{"formula": "chlorine-passivated Si(100)-2×1 surface with one chlorine atom on each dimer atom", "case": "etch step Cl2(g) → Cl (on the site's neighbour Si) + Cl (on the site's own Si), with the surface's Si-Si parted (the first reaction of Cl2 near the Si-O back bond of (*O)(*Si)(*SiCl)SiCl; O inserted in one of its back bonds), 1.18 nm² supercell", "xc": "RPBE//r²SCAN+rVV10", "remark": "r2SCAN+rVV10 missed its lab check on barriers; another bond may react more easily", "Ea (from the adsorbed state) [eV]": 1.05, "ΔETS vs. isolated reactants [eV]": 1.18, "back-reaction barrier [eV]": 1.96, "overall activation energy (maximum energy increase from any state to any subsequent state) [eV]": 1.18}